Simulation summary

| Formula | Symmetry | Method | Density [g/cm3] | E_compound − E_competing phases [meV atom⁻¹] | Cohesive energy [eV per atom] | Total DOS at the Fermi energy [per eV per atom] |
|---|---|---|---|---|---|---|
| cubic PdIn2 | Fm-3m, #225 | r²SCAN | 8.53 | 9 | 3.44 | 0.37 |